Calculated properties

α-cristobalite SiO$_{2}$(101) surface with 4.9 single silanol groups per nm², gain peak (mostly the antisymmetric Si-O stretch of O bonded to two Si) in the infrared difference spectrum (after less before, reacting groups only, field normal to the surface, 20 cm-1 line width) of the step O-SiMe3* + SiH2Cl2 → O-SiH2Cl* + SiMe3Cl (earlier: SiMe3(NMe2) binds at O-H and loses NMe2 as HNMe2), computational cell 1.6 nm² in area / r2SCAN+rVV10 (remark: such values missed their lab check in r2SCAN+rVV10; the product may have lower forms) / harmonic wavenumber: 1168 cm^-1